Calculated properties

compound & space group & system & functional & remark & computed band gap (at a rigid opening of 1.4 Å) [eV] & computed band gap (at a rigid opening of 1.9 Å) [eV] & computed band gap (at a rigid opening of 2.6 Å) [eV] & computed band gap (at a rigid opening of 3.6 Å) [eV] \\
\hline
silicon & Fd-3m & cleavage fracture on (311) planes, cut between atomic planes 0.41 Å apart & r2SCAN meta-GGA & on a k-mesh that may miss the band edges & 0.00 & 0.00 & 0.00 & 0.00 \\